{"compound": "monoclinic ordered Ba0.5Sr0.5Al3.5Ga0.5", "space_group": "Cm", "method": "PBE+D3(BJ)", "remark": "doubtful: it includes the strain energy of another functional's geometry", "energy of mixing from BaSrGa8 and BaSrAl8 in the C2/m structure [meV/atom]": -13.33}